Formula, System, Functional, Remark, Result
amorphous InZnO_x (In/Zn = 1/5), "Zn atom (bonded to 4 O; 3.04 Å from the defect) at an O vacancy with one H 3.5 Å away (charge -1; as H on metal; the missing O was bonded to 1 In and 3 Zn; the metals nearest to the vacant site are In at 1.6 Å, Zn at 1.9 Å, Zn at 2.6 Å, Zn at 2.6 Å and Zn at 3.0 Å)", HSE06 on r2SCAN geometries, "such values missed their lab check; a learned potential made the glass; metals trap two of the electrons, and in HSE06 such forms are almost never as stable as charge +1; includes a lasting rearrangement of the glass", QCC C_Q for Zn-67 25.9 MHz
amorphous GaZnO_x (Ga/Zn = 1/5), "Zn atom (bonded to 3 O and 1 H; to 4 O without the defect; 1.67 Å from the defect) at interstitial H (charge -1; as H on metal; nearest metals Zn at 1.6 Å, Zn at 1.7 Å, Ga at 3.3 Å, Zn at 3.4 Å and Zn at 3.5 Å)", LAK on r2SCAN geometries, such values missed their lab check; a learned potential made the glass; usually not the lowest form at this charge; includes a lasting rearrangement of the glass, QCC C_Q for Zn-67 27.8 MHz
amorphous GaZnO_x (Ga/Zn = 1/1), "Zn atom (bonded to 4 O; 3.28 Å from the defect) at an O vacancy holding one H (charge +1; as H on metal; the missing O was bonded to 1 Ga and 3 Zn; nearest metals Ga at 1.9 Å, Zn at 2.1 Å, Zn at 2.7 Å, Ga at 2.8 Å and Zn at 3.1 Å)", r²SCAN, such values missed their lab check; a learned potential made the glass, QCC C_Q for Zn-67 -16.1 MHz; asymmetry parameter of the nuclear quadrupole interaction 0.53
amorphous indium gallium zinc oxide with an atomic ratio of In:Ga:Zn = 3:2:1, "Zn atom (bonded to 4 O at 1.93 to 2.02 Å) (the higher in coupling of 2 such), quenched, defect-free, sample ID 7", LAK on r2SCAN geometries, such values missed their lab check; a learned potential made the glass, QCC C_Q for Zn-67 25.6 MHz
amorphous GaZnO_x (Ga/Zn = 5/1), "Zn atom (bonded to 4 O; 3.41 Å from the defect) at interstitial H (charge -1; as H on metal; nearest metals Ga at 1.6 Å, Ga at 1.7 Å, Ga at 2.8 Å, Ga at 3.0 Å and Ga at 3.1 Å)", r²SCAN, such values missed their lab check; a learned potential made the glass; usually not the lowest form at this charge, QCC C_Q for Zn-67 13.8 MHz; asymmetry parameter of the nuclear quadrupole interaction 0.68
amorphous Ga-Zn oxide (Ga:Zn = 1:2), "Zn atom (with a share of the trapped electrons; neighbours O at 1.93, 2.03 and 2.35 Å; nearest metal Zn at 2.45 Å; 1.66 Å from the defect) at an O vacancy holding one H (charge -1; as H on metal; the missing O was bonded to 1 Ga and 3 Zn; nearest metals Zn at 1.7 Å, Ga at 1.9 Å, Zn at 1.9 Å, Zn at 2.0 Å and Zn at 3.5 Å)", r²SCAN, "such values missed their lab check; a learned potential made the glass; it may ionize in a larger cell; metals trap two of the electrons, and in HSE06 such forms are almost never as stable as charge +1", QCC C_Q for Zn-67 30.9 MHz; asymmetry parameter of the nuclear quadrupole interaction 0.40
amorphous InZnO_x (In/Zn = 1/3), "Zn atom (bonded to 4 O at 1.95 to 1.98 Å), quenched, defect-free, sample ID 5", LAK on r2SCAN geometries, such values missed their lab check; a learned potential made the glass, QCC C_Q for Zn-67 -10.8 MHz
amorphous GaZnO_x (Ga/Zn = 2/1), "Zn atom (bonded to 4 O; 2.70 Å from the defect) at an O vacancy holding two H (charge +2; as one H on metal and a hydroxyl; the missing O was bonded to 2 Ga and 1 Zn; nearest metals Ga at 1.7 Å, Zn at 2.0 Å, Ga at 2.5 Å, Zn at 2.9 Å and Ga at 3.1 Å)", r²SCAN, such values missed their lab check; a learned potential made the glass; includes a lasting rearrangement of the glass, QCC C_Q for Zn-67 21.4 MHz; asymmetry parameter of the nuclear quadrupole interaction 0.73
amorphous InGaZnO4 (cooled at 3 K/ps), "Zn atom (neighbours O at 1.90, 1.94 and 2.07 Å; H at 1.74 Å; nearest metal Ga at 3.18 Å; 1.74 Å from the defect) at an O vacancy holding one H (charge +1; as H on metal; the missing O was bonded to 1 In, 1 Ga and 1 Zn; nearest metals Zn at 1.8 Å, In at 2.0 Å, Ga at 2.5 Å, Ga at 3.3 Å and In at 3.7 Å)", r²SCAN, "such values missed their lab check; a learned potential made the glass; the sign means little, as η is near 1", QCC C_Q for Zn-67 -20.2 MHz; asymmetry parameter of the nuclear quadrupole interaction 0.87
amorphous indium gallium zinc oxide with an atomic ratio of In:Ga:Zn = 2:1:3, "Zn atom (bonded to 4 O; 2.93 Å from the defect) at an O vacancy holding one H (charge +1; as H on metal; the missing O was bonded to 1 Ga and 2 Zn; nearest metals Ga at 1.8 Å, Zn at 1.9 Å, Zn at 2.1 Å, Zn at 2.9 Å and Ga at 3.3 Å)", LAK on r2SCAN geometries, such values missed their lab check; a learned potential made the glass, QCC C_Q for Zn-67 33.7 MHz
amorphous indium gallium zinc oxide with an atomic ratio of In:Ga:Zn = 1:2:1, "Zn atom (bonded to 4 O; 3.12 Å from the defect) at an O vacancy with one H 3.9 Å away (charge -1; as H on metal; the missing O was bonded to 1 In and 2 Ga; the metals nearest to the vacant site are In at 1.4 Å, Ga at 1.7 Å, Zn at 2.2 Å, Ga at 2.8 Å and Zn at 3.6 Å)", LAK on r2SCAN geometries, "such values missed their lab check; a learned potential made the glass; metals trap two of the electrons, and in HSE06 such forms are almost never as stable as charge +1", QCC C_Q for Zn-67 13.7 MHz
amorphous InZnO_x (In/Zn = 1/2), "Zn atom (bonded to 5 O; 3.35 Å from the defect) at an O vacancy holding one H (charge -1; as H on metal; the missing O was bonded to 3 Zn; nearest metals Zn at 1.7 Å, Zn at 1.7 Å, Zn at 2.8 Å, Zn at 3.1 Å and In at 3.1 Å)", LAK on r2SCAN geometries, "such values missed their lab check; a learned potential made the glass; it may ionize in a larger cell; metals trap two of the electrons, and in HSE06 such forms are almost never as stable as charge +1; includes a lasting rearrangement of the glass", QCC C_Q for Zn-67 14.8 MHz
amorphous indium gallium zinc oxide with an atomic ratio of In:Ga:Zn = 1:1:4, "Zn atom (bonded to 4 O; 3.71 Å from the defect) at an O vacancy (charge 0; the missing O was bonded to 4 Zn; nearest metals Zn at 1.6 Å, Zn at 1.7 Å, Zn at 1.8 Å, Zn at 1.8 Å and Ga at 3.5 Å)", HSE06 on r2SCAN geometries, such values missed their lab check; a learned potential made the glass, QCC C_Q for Zn-67 -19.9 MHz
amorphous In-Ga-Zn oxide (In:Ga:Zn = 1:1:2), "Zn atom (bonded to 4 O; 2.24 Å from the defect) at an O vacancy (charge +2; the missing O was bonded to 1 Ga and 3 Zn; nearest metals Zn at 2.2 Å, Zn at 2.3 Å, Zn at 2.3 Å, Ga at 2.7 Å and Zn at 3.2 Å)", r²SCAN, such values missed their lab check; a learned potential made the glass, QCC C_Q for Zn-67 47.8 MHz; asymmetry parameter of the nuclear quadrupole interaction 0.24
amorphous indium gallium zinc oxide with an atomic ratio of In:Ga:Zn = 1:3:2, "Zn atom (neighbours O at 1.87, 1.92, 1.97 and 2.30 Å; nearest metal Ga at 2.87 Å; 2.61 Å from the defect) at an O vacancy (charge +2; the missing O was bonded to 2 Ga and 1 Zn; nearest metals Ga at 1.9 Å, Zn at 2.6 Å, Ga at 2.6 Å, Ga at 3.3 Å and Zn at 3.4 Å)", HSE06 on r2SCAN geometries, such values missed their lab check; a learned potential made the glass, QCC C_Q for Zn-67 34.0 MHz; asymmetry parameter of the nuclear quadrupole interaction 0.63
amorphous indium gallium zinc oxide with an atomic ratio of In:Ga:Zn = 1:3:6, "Zn atom (neighbours O at 1.90, 1.93 and 2.08 Å; H at 1.68 Å; nearest metal Ga at 3.05 Å; 1.68 Å from the defect) at an O vacancy with one H 4.0 Å away (charge -1; as H on metal; the missing O was bonded to 2 Ga and 2 Zn; the metals nearest to the vacant site are Ga at 1.3 Å, Zn at 1.8 Å, Zn at 2.0 Å, Zn at 3.1 Å and Ga at 3.6 Å)", HSE06 on r2SCAN geometries, "such values missed their lab check; a learned potential made the glass; metals trap two of the electrons, and in HSE06 such forms are almost never as stable as charge +1; includes a lasting rearrangement of the glass", QCC C_Q for Zn-67 -18.0 MHz; asymmetry parameter of the nuclear quadrupole interaction 0.47
amorphous InZnO_x (In/Zn = 1/1), "Zn atom (bonded to 4 O; 3.72 Å from the defect) at an O vacancy holding two H (charge +2; as one H on metal and a hydroxyl; the missing O was bonded to 3 In and 1 Zn; nearest metals Zn at 1.8 Å, In at 2.2 Å, In at 2.3 Å, In at 2.8 Å and In at 3.0 Å)", LAK on r2SCAN geometries, such values missed their lab check; a learned potential made the glass, QCC C_Q for Zn-67 -26.5 MHz